DFT results

When cubic FeSi (space group Pm-3m) is calculated with HSE03, the volume is 10.0 Å3/atom.
When Na3Sr3AsSb2 (space group P-62m) (at 3 GPa) is calculated with DFT-r2SCAN, the volume is 28.2 Å3/atom.
We ran DFT-PBEsol on tetragonal AlCuLaSi2 (space group I4mm) and found that its volume is 17.9 Å3/atom.
When tetragonal SnPdAu (space group P4/nmm) is calculated with DFT-HSE06, the volume is 18.9 Å3/atom.